crystal; symmetry; theory; remark; highest magnetic moment on any atom [μB]; magnetization [T]; Fermi-level spin polarization magnitude [%]; energy of the lowest non-ferromagnetic order relative to the ferromagnetic state [meV per magnetic atom]
Ce2WC2; P4_2/mnm; r2SCAN; the magnetic order is undecided; 0.46; 0.00; 0.00; -2
Gd2Os; I4/mmm; r2SCAN; -; 7.11; 0.00; 0.00; -16
NaSr2Nb2O7; I4/mmm; r2SCAN; -; 0.15; 0.04; 48; 8
ScCoNiSn; F-43m; r2SCAN; -; 1.58; 0.38; 48; 30